When Cd on Nb's site in ferroelectric LiNbO3 in R3c is calculated with HSE06 hybrid DFT (remark: a charge may not be stable; a further charge may be stable), the lowest charge state that is stable is -3 e.
When the reaction RuCp2* → Ru(cyclo[CCHCHCHCH])(Cp)* + H* on Ru(10-15) precovered with 1.8 (Cp) per nm² (1.69 nm² cell) is calculated with RPBE//rev-vdW-DF2 (remark: an adsorbate's ring lies on the surface, and has nearly left its metal; the reactant is unbound in this method, so this means little), the E_a from the adsorbed reactant is 0.39 eV.
We ran LDA on rescaled PBEsol geometries on the [011] step on the (100) surface of Co in Fm-3m, No. 225 (non-reconstructed (7 -1 1) vicinal slab, 1 ML step height, 8.6 Å terrace width) (remark: the same calculation in r2SCAN+rVV10 missed its lab check) and found that its step formation energy E_step per unit cell along the step is 215 meV and its ledge energy per unit length is 88.7 meV/Å.
We ran PBEsol on HSE06 geometries on the W–Si complex (W_Hf–Si_Hf) in HfZrO4 in Pc, No. 7 (polar orthorhombic phase, Hf and Zr in alternate (001) planes, charge 0, spin 1, about C1 symmetry, nucleus: Zr with 7 O at 2.11 to 2.30 Å, 3.36 Å from the atom with the most spin) (remark: not checked against measurements) and found that its e²qQ/h (⁹¹Zr) is -39.7 MHz.
We ran HISS on a Si vacancy with 4 added H atoms near the HfO2/Si(001) interface (3.1 Å deep in Si, interface 1, top HfO2/Si(001) interface) (remark: one site in one model; its depth differs with its charge; the same calculation in HSE06 missed its lab check) and found that its thermodynamic charge-state transition energy (+2/+1) from the top of the silicon valence band is 0.34 eV and its thermodynamic charge-state transition energy (+1/0) from the top of the silicon valence band is 0.71 eV.
We ran binary-encounter-Bethe (BEB) theory on G0W0 levels//ωB97X-D3(BJ) on gaseous NF3 (name: nitrogen trifluoride) (remark: not checked against measurements) and found that its peak position of the electron-impact ionization cross section is 120 eV.
We ran ωB97M-V/SMD//B3LYP-D4 on the aqueous oxidation of the Ge-Ge bond of GeH3-GeH3 (a cluster model of germanium) by H2O2 with HF (microsolvated by 3 additional waters, 1 M etchant with its components preassociated, oxidation in a single step) (remark: this method missed its lab check) and found that its ΔE_elec of the reactant complex vs. separated reactants is -16.0 kJ mol⁻¹ and its electronic energy ΔE of the product complex referenced to the free reactants is -386.0 kJ mol⁻¹.
When the reaction Si-N + CH3OH → Si-OCH3 + H-N of one molecule with one Si-N bond in Si2N2O (amorphous) (for a single 1.72 Å bond selected for its low transition-state energy, attacked Si coordinated by 1 O and 3 N, leaving N by 3 Si at 87° and 122° to that bond) is calculated with PBE0-D3(BJ) on r2SCAN+rVV10 geometries (remark: barely checked against measurements; a learned potential made the glass; probably about 0.2 eV too low, to judge by coupled cluster on molecules; the attacked bond doesn't fully break), the reaction barrier measured from the free molecule and the empty glass is 0.89 eV and the energy barrier relative to the most stable pre-reaction complex at the bond is 1.07 eV.
We ran r2SCAN meta-GGA on V segregant at the N-terminated Cu(111)/WC-type TaN(0001) coincidence interface (substituting for Cu on the interface plane, one solute atom per 0.66 nm², matched at 4:3 surface cells, rotated by 30°, TaN strained by -0.6% and -0.6%) (remark: not checked against measurements; an idealized interface, with no sites tried inside the TaN; the two sides sheared, so it depends on the coverage) and found that its segregation energy relative to a substitutional site in bulk Cu (negative = favorable segregation) is -2.68 eV.
When Bi on the Zr site in m-ZrO2 (net magnetization 0 μB (q = +1), 1 μB (q = 0)) is calculated with HISS (remark: one charge is never the lowest (negative U)), the ΔQ in the one-dimensional configuration coordinate diagram (+1/0) is 1.61 amu^½ Å and the maximum atomic displacement between charge states +1 and 0 is 0.16 Å.
We ran harmonic transition-state theory on rev-vdW-DF2 on TaF5* dissociation to TaF4* + F* over Si-precovered, Si-terminated TaSi2(10-12) (15.7 adatoms/nm²) (surface cell area 1.53 nm²) (remark: this method missed its lab check on clean surfaces' barriers; the surface itself rearranges; the layer rearranges into a lower form than its reference; the layer has a lower arrangement that the search missed; the layer is metastable) and found that its log10 of the reverse rate constant in s⁻¹ at 300 °C, per site at unit coverages is 10.1.
We ran ωB97M-V//ωB97X-D3(BJ) on the entrance-channel complex of the gas-phase ScH2Cl + SiH4 → ScH3 + SiH3Cl exchange reaction (multiplicity: singlet) (remark: not checked against measurements) and found that its H − H(separated reactants) at 298 K is -30.9 kJ mol⁻¹.
When the reaction MoI4(g) + NH3(g) → MoN(s) + 3/2 H2(g) + 2 I2(g) is calculated with RPBE//rev-vdW-DF2 (remark: this method missed its lab check, putting depositions too far uphill), the ΔE_elec of reaction is 1.64 eV, the Gibbs free energy change at 200 °C for gaseous reactants and products each at 1 bar is 0.72 eV, the Gibbs free energy change at 300 °C for gaseous reactants and products each at 1 bar is 0.60 eV and the Gibbs free energy change at 400 °C for gaseous reactants and products each at 1 bar is 0.48 eV.
When the etch step (*Ge)2(*GeH)Ge(OH) + HF(g) + HF(g) → (*Ge)2(*GeH)GeF + HF(g) + H2O(g) (HF replacing OH, with a second HF as the proton's relay) on slab of Ge(100)-(2×1) with one OH and one H bonded to every dimer, OH lining one side of the row and H the other (the Ge whose 1.80 Å bond is severed, initially bonded to O (1.80 Å) and Ge (2.44, 2.45, 2.52 Å), simulation cell of 1.28 nm²) is calculated with r2SCAN+rVV10 (remark: not checked against measurements), the ΔE_ads of the co-adsorbed reactant pair (negative if favorable) is -1.70 eV, the ΣE(isolated products) − ΣE(isolated reactants) is -0.27 eV, the reaction energy from separated reactants to adsorbed products is -1.33 eV and the total desorption energy of the two gaseous products is 1.05 eV.
When an O atom (bonded to 2 In and 1 Zn; 3.08 Å from the defect) at an O vacancy (charge 0; the missing O was bonded to 2 In and 1 Zn; nearest metals In at 1.7 Å, In at 2.2 Å, Zn at 2.4 Å, In at 3.0 Å and In at 3.1 Å) in a-InGaZnO (In:Ga:Zn = 2:1:3) is calculated with HSE06 on r2SCAN geometries (remark: such values missed their lab check; a learned potential made the glass), the ¹⁷O NMR quadrupolar coupling parameter C_Q is 3.97 MHz.
When vanadium (V, which isn't a vacancy) on Ge's site in rutile GeO2 in P42/mnm (net spin 1 μB at charge 0 and 2 μB at charge -1) is calculated with r2SCAN meta-GGA (remark: this method missed its lab check), the ε(0/−) − E_v is 2.18 eV and the E_c − ε(0/−) is 0.32 eV.